Formula	Symmetry	Case	Functional	Remark	Result
Ir2PtNiSi4 (iridium platinum nickel silicide)	Pm	(100)-plane biaxial strain: -2.4%	PET-OMAD-S (machine-learned potential)	-	E(ε) − E(0) 17.20 meV atom⁻¹; mean in-plane stress (negative in compression) -8.431 GPa
WMo	Pmm2	+1.2% uniaxial strain along [010]	PET-OMAD-S (machine-learned potential)	-	E(ε) − E(0) 1.902 meV atom⁻¹; uniaxial stress σ (positive in tension) 3.262 GPa
MgCu2SnTe4 (magnesium copper tin telluride)	I-4	-1.5% strain applied along the [001] axis	MACE-MPA-0+D3(BJ) (machine-learned potential)	-	E(ε) − E(0) 0.434 meV atom⁻¹; uniaxial stress σ (positive in tension) -0.311 GPa
Hf2V2Si3Ge	Pm	ε_biax = +2.4% in the (001) plane, all other strains zero	SevenNet-0 (machine-learned potential)	-	E(ε) − E(0) 16.16 meV atom⁻¹; mean in-plane stress (negative in compression) 6.383 GPa
MnTe (manganese telluride)	Cmcm	-2.4% strain applied along the [010] axis	MACE-MPA-0 (machine-learned potential)	doubtful: it relaxed to a cell whose proportions differ from the given one's by over 8%	E(ε) − E(0) 1.991 meV atom⁻¹; uniaxial stress σ (positive in tension) -1.111 GPa
YSc4AlN6 (yttrium scandium aluminum nitride)	P4mm	(001)-plane biaxial strain: -1%	DFT-PBEsol	-	E(ε) − E(0) 2.885 meV atom⁻¹; mean in-plane stress (negative in compression) -3.888 GPa
WMo2Si6 (tungsten molybdenum silicide)	C222	(010)-plane biaxial strain: +1.5%	DFT-PBE	-	E(ε) − E(0) 9.005 meV atom⁻¹; mean in-plane stress (negative in compression) 6.942 GPa
Zn4S3Se	P3m1	-2% strain applied along the [11-20] axis	PET-OMat-S (machine-learned potential)	-	E(ε) − E(0) 2.309 meV atom⁻¹; uniaxial stress σ (positive in tension) -1.778 GPa
zinc-blende GaAs	-	-4.5% strain applied along the [111] axis	revPBE	-	E(ε) − E(0) 18.12 meV atom⁻¹; uniaxial stress σ (positive in tension) -5.298 GPa
RbAgGeF6	P3m1	-0.8% strain applied along the [0001] axis	DFT-PBE	-	E(ε) − E(0) 0.044 meV atom⁻¹; uniaxial stress σ (positive in tension) -0.138 GPa
ZnO	F-43m	-2% biaxial strain in the (111) plane	Tersoff (force field)	-	E(ε) − E(0) 6.710 meV atom⁻¹; mean in-plane stress (negative in compression) -4.639 GPa
AlBN2	R3m	ε_biax = +2% in the (0001) plane, all other strains zero	SevenNet-l3i5 (machine-learned potential)	-	E(ε) − E(0) 11.80 meV atom⁻¹; mean in-plane stress (negative in compression) 10.77 GPa
AlBP2	P3m1	(0001)-plane biaxial strain: -1%	PET-OMat-S (machine-learned potential)	-	E(ε) − E(0) 1.870 meV atom⁻¹; mean in-plane stress (negative in compression) -1.836 GPa
B1 PbTe	-	+2.4% strain applied along the [001] axis	DFT (LDA)	-	E(ε) − E(0) 7.248 meV atom⁻¹; uniaxial stress σ (positive in tension) 2.839 GPa
Ni4Pt2Si3	Amm2	+1% uniaxial strain along [010]	MACE-MPA-0 (machine-learned potential)	-	E(ε) − E(0) 0.467 meV atom⁻¹; uniaxial stress σ (positive in tension) 1.180 GPa
intermetallic ZrCd2	I4/mmm	(001)-plane biaxial strain: -3%	PET-OMAD-S (machine-learned potential)	-	E(ε) − E(0) 6.064 meV atom⁻¹; mean in-plane stress (negative in compression) -1.925 GPa